When a Ga-for-Ge substitution in SnGeSi6 [P3m1, No. 156] (1 out of 4) is calculated with r²SCAN, the ΔE_sub is 0.22 eV.
When a Ge-for-In substitution in ScPt6In [P4/mmm, No. 123] (1 out of 4) is calculated with MACE-MPA-0 (machine-learned potential), the ΔE_sub is 0.39 eV.
When O substituting for N (site 4 of 6) in ScGa2Al3N6 [P3m1] (1 in 18) is calculated with HSE06, the ΔE_sub is -0.46 eV.
When Cd substituting for Zr in Zr4Co7Ge6 [Im-3m] (1 in 8) is calculated with r²SCAN, the ΔE_sub is 2.84 eV.
We ran SevenNet-l3i5 (machine-learned potential) on a W-for-Cr substitution in V4CrMn3 [P4/mmm, No. 123] (1 out of 4) and found that its ΔE_sub is 0.57 eV.
We ran PBEsol on Mn substituting for In in Nb3In [Pm-3n] (1 in 8) (remark: doubtful) and found that its ΔE_sub is -0.08 eV.
We ran PBEsol on a Bi-for-Ag substitution in chalcopyrite AgInSe2 [I-42d, No. 122] (1 out of 8) and found that its ΔE_sub is 1.82 eV.
We ran r2SCAN+D4 on a Ga-for-Zn substitution in SrCa2Zn2 [P4/mbm, No. 127] (1 out of 12) and found that its ΔE_sub is -0.43 eV.
When a Zr-for-Sc substitution (12-fold site) in Sc3Zn9Al2 [C2/m, No. 12] (1 out of 6) is calculated with r2SCAN+rVV10+SOC (remark: doubtful: it includes the strain energy of another functional's geometry), the ΔE_sub is 0.28 eV.
We ran r²SCAN on an As-for-Ge substitution in SrMg6Ge2 [P4/mmm, No. 123] (1 out of 8) and found that its ΔE_sub is -0.77 eV.
When Hg substituting for Zn (4-fold site) in KZn4P3 [R-3m] (1 in 16) is calculated with WC (remark: doubtful: it includes the strain energy of another functional's geometry), the ΔE_sub is 0.74 eV.
We ran LDA on a Cu-for-Al substitution in zincblende AlAs (1 out of 16) (remark: doubtful: it includes the strain energy of another functional's geometry) and found that its ΔE_sub is 2.50 eV.
We ran PBEsol on a Bi-for-Sb substitution (next to 3 Hf and 2 Mo) in HfMoSb4 [Cm, No. 8] (1 out of 32) and found that its ΔE_sub is 0.54 eV.
We ran HSE06 on Si substituting for As in CsMg4P2As [P4/mmm] (1 in 4) (remark: doubtful: it includes the strain energy of another functional's geometry) and found that its ΔE_sub is 2.75 eV.
We ran r²SCAN on an In-for-Si substitution in Nb4SiC2 [Cmcm, No. 63] (1 out of 6) and found that its ΔE_sub is 2.15 eV.
We ran optPBE-vdW on a Sn-for-Zr substitution (site 1 of 2) in BaSr3Zr4O12 [Pm, No. 6] (1 out of 8) (remark: doubtful: it includes the strain energy of another functional's geometry) and found that its ΔE_sub is 5.58 eV.
When a Mg-for-Ti substitution (6-fold site) in Ti2Co [Fd-3m, No. 227] (1 out of 16) is calculated with LDA (remark: doubtful: it includes the strain energy of another functional's geometry), the ΔE_sub is 1.11 eV.
When a P-for-Ge substitution in half-Heusler ZrNiGe (1 out of 8) is calculated with LDA (remark: doubtful: it includes the strain energy of another functional's geometry), the ΔE_sub is -0.27 eV.
When Si substituting for Sb in LaAgSb [P63/mmc] (1 in 12) is calculated with optB88-vdW (remark: doubtful: it includes the strain energy of another functional's geometry), the ΔE_sub is 1.00 eV.
We ran r²SCAN on a F-for-O substitution in infinite-layer CaCuO2 (1 out of 16) and found that its ΔE_sub is -1.37 eV.
We ran r2SCAN+D3(BJ)-ATM on Te substituting for Br in Ba2AuO2Br [R-3m] (1 in 4) and found that its ΔE_sub is 3.34 eV.
We ran PBEsol on a Zr-for-Ta substitution (site 1 of 2) in Bi4Ta2O11 [P-1, No. 2] (1 out of 4) and found that its ΔE_sub is 0.61 eV.
When a Nb-for-Ta substitution in TaNi3 [Pm-3n, No. 223] (1 out of 8) is calculated with r2SCAN+SOC (remark: doubtful: it includes the strain energy of another functional's geometry), the ΔE_sub is 0.22 eV.
When a Zr-for-Sc substitution (11-fold site) in Sc4Pt2Zn [R-3m, No. 166] (1 out of 16) is calculated with r²SCAN, the ΔE_sub is 0.61 eV.